crystal & space group & system & functional & remark & result \\
\hline
TaWGe & P4/nmm & on the lattice of TaVGe & vdW-DF2 & - & density of states within about 0.2 eV of the Fermi level 0.538 states/eV per atom \\
trigonal NiRu2 & P-3m1, #164 & +1.6% isotropic strain within the (0001) plane & HSE06 & - & density of states within about 0.2 eV of the Fermi level 0.960 states/eV per atom; mean Fermi velocity 5.013 10⁵ m/s \\
trigonal NbTi2HfN4 & P3m1, #156 & - & r2SCAN & - & density of states within about 0.2 eV of the Fermi level 0.435 states/eV per atom \\
α-nickel sulphide & - & - & LAK & - & density of states within about 0.2 eV of the Fermi level 0.646 states/eV per atom; mean Fermi velocity 3.354 10⁵ m/s \\
Sc2Pd2Zn & Immm & - & optB88-vdW & - & density of states within about 0.2 eV of the Fermi level 0.722 states/eV per atom \\
B2 iron monosilicide & - & +3% biaxial (001) strain at constant perpendicular cell length & LDA & doubtful & density of states within about 0.2 eV of the Fermi level 0.384 states/eV per atom; mean Fermi velocity 1.811 10⁵ m/s \\
cubic IrNbTa2 & Fm-3m, #225 & - & LDA+SOC & - & density of states within about 0.2 eV of the Fermi level 0.456 states/eV per atom; mean Fermi velocity 3.141 10⁵ m/s \\
cubic CuMoNbTi & F-43m, #216 & +1% biaxial (001) strain at constant perpendicular cell length & AM05 & - & density of states within about 0.2 eV of the Fermi level 1.006 states/eV per atom; mean Fermi velocity 3.361 10⁵ m/s; energy relative to the unstrained cell 3.230 meV/atom; mean in-plane stress, positive in tension 3.740 GPa \\
Y2Sc2Se3S & Pm & -3% biaxial strain in the (001) plane & LDA & - & density of states within about 0.2 eV of the Fermi level 0.298 states/eV per atom; energy relative to the unstrained cell 18.34 meV/atom; mean in-plane stress, positive in tension -4.934 GPa \\
cubic TiScBa2O6 & Fm-3m, #225 & fixed Ba2ScSnO6 cell & LDA & - & density of states within about 0.2 eV of the Fermi level 0.679 states/eV per atom \\
orthorhombic Mo3HfCN3 & Amm2, #38 & - & TM & - & density of states within about 0.2 eV of the Fermi level 0.440 states/eV per atom \\
tetragonal InPt5Si & P4/mmm, #123 & - & r2SCAN & - & density of states within about 0.2 eV of the Fermi level 0.408 states/eV per atom \\
tetragonal AlAu6Zr & P4/mmm, #123 & - & PBEsol & - & density of states within about 0.2 eV of the Fermi level 0.575 states/eV per atom \\
hexagonal Cu2TaW & P-6m2, #187 & - & HSE06 & - & density of states within about 0.2 eV of the Fermi level 0.573 states/eV per atom; mean Fermi velocity 5.771 10⁵ m/s \\
A15 vanadium-gallium & Pm-3n, #223 & - & AM05 & - & density of states within about 0.2 eV of the Fermi level 1.831 states/eV per atom \\
tetragonal CoLaP & I41md, #109 & - & optB88-vdW & - & density of states within about 0.2 eV of the Fermi level 1.065 states/eV per atom \\
orthorhombic AlMoTi2N2 & Imm2, #44 & external pressure of 8 GPa & PBEsol & - & density of states within about 0.2 eV of the Fermi level 0.630 states/eV per atom \\
tetragonal Ga4Ti2Y & I4/mmm, #139 & - & LDA & doubtful: the average over energy may be far from the value at the Fermi level itself, and can even change the other way & density of states within about 0.2 eV of the Fermi level 0.810 states/eV per atom \\
Cr3Si-type SnMo3 & - & -1.6% isotropic strain within the (110) plane & PBEsol & - & density of states within about 0.2 eV of the Fermi level 0.587 states/eV per atom; energy relative to the unstrained cell 10.76 meV/atom; mean in-plane stress, positive in tension -6.740 GPa \\
orthorhombic Ta3ZrSi2 & Fmm2, #42 & - & r2SCAN & - & density of states within about 0.2 eV of the Fermi level 0.554 states/eV per atom; resistivity times mean free path, ρλ (mean over directions) 14.59 10⁻¹⁶ Ω m² \\
cubic Cd2Zn & Fm-3m, #225 & fixed ZnSn2 cell & mBEEF & doubtful & density of states within about 0.2 eV of the Fermi level 0.381 states/eV per atom; mean Fermi velocity 12.04 10⁵ m/s \\
hexagonal Sn2Cu2Pd & P-6m2, #187 & - & r2SCAN & - & density of states within about 0.2 eV of the Fermi level 0.264 states/eV per atom; Drude plasma energy (mean over directions) 5.874 eV; Drude plasma energy (in the basal plane) 6.224 eV; Drude plasma energy (along c) 5.102 eV; resistivity times mean free path, ρλ (mean over directions) 13.96 10⁻¹⁶ Ω m²; resistivity times mean free path, ρλ (in the basal plane) 12.82 10⁻¹⁶ Ω m² \\
CdSc2O & R3m & on the lattice of MgSc2O & HSE06 & - & density of states within about 0.2 eV of the Fermi level 0.475 states/eV per atom; mean Fermi velocity 3.932 10⁵ m/s \\
rhombohedral ordered Cd0.8Zn0.2Se & R-3m, #166 & fixed Mg4ZnSe5 cell & r2SCAN & - & density of states within about 0.2 eV of the Fermi level 0.186 states/eV per atom \\